HISS run on CoGa2 in Cmcm finished: density of states within about 0.4 eV of the Fermi level = 0.200 states/eV per atom
r²SCAN+D3(BJ)-ATM run on IrPt2S6 in C2/m, V_Pt^{0}, 27 atoms per supercell finished: density of states within about 0.4 eV of the Fermi level = 0.387 states/eV per atom
revTPSS run on Cu5Ge in R32 finished: density of states within about 0.4 eV of the Fermi level = 0.274 states/eV per atom
OFR2 run on RhSn2 in Fm-3m finished: density of states within about 0.4 eV of the Fermi level = 0.396 states/eV per atom
HSEsol run on HfTiSe2Te2 in P3m1, As_Te (site 1 of 4), on 1 of 12 sublattice sites finished: density of states within about 0.4 eV of the Fermi level = 0.201 states/eV per atom
r²SCAN+rVV10 run on HfCo2P2 in P-3m1, N_i^{0}, 30 atoms per supercell finished: density of states within about 0.4 eV of the Fermi level = 0.587 states/eV per atom
HSE12 run on Co3Ag in Pmmn finished: density of states within about 0.4 eV of the Fermi level = 0.273 states/eV per atom, spin polarisation near the Fermi level = -15.46 %, largest spin moment on one atom = 2.101 μB
HISS run on YNiZn11 in P-1 finished: density of states within about 0.4 eV of the Fermi level = 0.283 states/eV per atom
r²SCAN+rVV10 run on MgCu2O3 in Pmmn finished: density of states within about 0.4 eV of the Fermi level = 0.345 states/eV per atom
MS-PBEl run on Zr5Ir3 in P63/mcm, Hf_Zr (8-fold site), on 1 of 20 sublattice sites finished: density of states within about 0.4 eV of the Fermi level = 0.851 states/eV per atom
HSE06 run on Hf2RuSi2 in C2/m, V_Hf^{0} (15-fold site), 30 atoms per supercell finished: density of states within about 0.4 eV of the Fermi level = 0.352 states/eV per atom
PBEsol run on Ca2Pd2Ag in C2/m, Cu_Ag, on 1 of 6 sublattice sites (remark: doubtful: it relaxed to a cell whose proportions differ from the given one's by over 8%) finished: density of states within about 0.4 eV of the Fermi level = 0.357 states/eV per atom
HSE06 run on WMoIrRh in Pmmm, V_W^{0}, 32 atoms per supercell finished: density of states within about 0.4 eV of the Fermi level = 0.500 states/eV per atom
MS-B86bl run on A15 Nb3Sn in Pm-3n finished: density of states within about 0.4 eV of the Fermi level = 1.127 states/eV per atom
optB88-vdW run on LaCu2O4 in I41/a (remark: doubtful: the run may have ended in a false, metastable or unconverged electronic or spin state) finished: density of states within about 0.4 eV of the Fermi level = 0.418 states/eV per atom, largest spin moment on one atom = 0.001 μB
r²SCAN run on Mg5Ta3N8 in R-3m, O_i^{0}, 32 atoms per supercell finished: density of states within about 0.4 eV of the Fermi level = 0.150 states/eV per atom
PBEsol run on Co3PdNi4 in Pmm2 finished: density of states within about 0.4 eV of the Fermi level = 1.204 states/eV per atom, spin polarisation near the Fermi level = -64.35 %, largest spin moment on one atom = 1.792 μB
vdW-DF2 run on InAl8 in I4/mmm, In_Al^{0} (next to 10 Al and 2 In), 27 atoms per supercell (remark: doubtful) finished: density of states within about 0.4 eV of the Fermi level = 0.453 states/eV per atom
HSE06 run on Co2In3 in P-3m1, V_In^{0} (11-fold site), 30 atoms per supercell finished: density of states within about 0.4 eV of the Fermi level = 0.270 states/eV per atom, spin polarisation near the Fermi level = -27.81 %, largest spin moment on one atom = 1.965 μB
PBEsol run on trirutile WV2O6, Se_V, on 1 of 8 sublattice sites (remark: doubtful: the cell isn't fully relaxed) finished: density of states within about 0.4 eV of the Fermi level = 0.463 states/eV per atom, spin polarisation near the Fermi level = 46.35 %, net spin moment of the cell = 11.22 μB, largest spin moment on one atom = 1.368 μB
HSE06 run on Co7NiCu4 in P3m1 finished: density of states within about 0.4 eV of the Fermi level = 0.300 states/eV per atom, spin polarisation near the Fermi level = -24.61 %, largest spin moment on one atom = 2.162 μB
PBEsol run on C15 HfMo2, V_Hf^{0}, 24 atoms per supercell finished: density of states within about 0.4 eV of the Fermi level = 0.789 states/eV per atom
PBEsol run on TaNb2W5 in I4/mmm, neutral Nb vacancy, 32-atom cell finished: density of states within about 0.4 eV of the Fermi level = 0.626 states/eV per atom
HSE06 run on Ru5Rh2Al7 in P2/m, Fe substituting for Rh, 1 in 4 finished: density of states within about 0.4 eV of the Fermi level = 0.287 states/eV per atom, spin polarisation near the Fermi level = -3.49 %, net spin moment of the cell = 3.624 μB, largest spin moment on one atom = 3.258 μB
OFR2 run on In4Ga2As3Sb3 in Pm finished: density of states within about 0.4 eV of the Fermi level = 0.066 states/eV per atom
r²SCAN+SOC run on Hf5Si3 in P63/mcm finished: density of states within about 0.4 eV of the Fermi level = 0.460 states/eV per atom
r²SCAN+SOC run on Pd3NiSi4 in Pm, V_Pd^{0} (site 2 of 3), 32 atoms per supercell finished: density of states within about 0.4 eV of the Fermi level = 0.280 states/eV per atom
r²SCAN+SOC run on Sc5AsTe5 in C2/m, Lu_Sc (site 3 of 3), on 1 of 20 sublattice sites finished: density of states within about 0.4 eV of the Fermi level = 0.389 states/eV per atom
MS-PBEl run on TaNb2MoS8 in P-6m2 finished: density of states within about 0.4 eV of the Fermi level = 0.347 states/eV per atom, spin polarisation near the Fermi level = -29.36 %, largest spin moment on one atom = 0.566 μB
PBEsol run on Pd6Ag2Ge in P-62m, V_Ag^{0}, 27 atoms per supercell finished: density of states within about 0.4 eV of the Fermi level = 0.672 states/eV per atom
HISS run on Sn3Si5C3Ge5 in Pm finished: density of states within about 0.4 eV of the Fermi level = 0.037 states/eV per atom
r²SCAN run on Hf2Ti2VN5 in R-3m, Hf_V^{0}, 40 atoms per supercell finished: density of states within about 0.4 eV of the Fermi level = 0.418 states/eV per atom